Task: estimate the PET-OMat-S (machine-learned potential) result for neutral antisite S on the Se sublattice (site 1 of 3) in W2Ta2S5Se3 in Cm (relative to the pure elements, supercell of 24 atoms) (remark: doubtful: it includes the strain energy of another functional's geometry).
Answer: formation enthalpy -0.50 eV